DFT results

Calculations on decohesion at a (001) layer of titanium atoms substituting for molybdenum in MoSi<sub>2</sub> (molybdenum silicide) (space group #139) (C11b structure, Ti sheet of 2.44 nm⁻² or 1 per 4 primitive surface cells, uncharged cell, fracture plane between atomic layers spaced 1.33 Å, Si outermost on each face) with r2SCAN+rVV10 on r2SCAN geometries (remark: not checked against measurements) yield a change in the rigid work of separation per Ti atom (from the pure crystal's) of -0.52 eV, a peak traction (in rigid separation, estimated at r2SCAN's peak opening) of 34.7 GPa and a relative change in the peak traction (from the pure crystal's, estimated at r2SCAN's peak opening) of -4.4 %.